First-principles data

| Formula | Functional | Sm–Cd nearest-neighbor distance [Å] |
|---|---|---|
| CsCl-type CdSm | r²SCAN | 3.28 |